First-principles data

In2Te5 (space group Cmc21, no. 36), two-dimensional crystal, 1 ML by rev-vdW-DF2 → ΔH_f -0.1 eV atom⁻¹
3C-SiC (110) (space group F-43m, no. 216), hydrogen-terminated film, 6.2 Å thick by AM05 (remark: doubtful: it includes the strain energy of another functional's geometry) → surface energy referenced to the bulk and molecular H2 -0.027 J/m2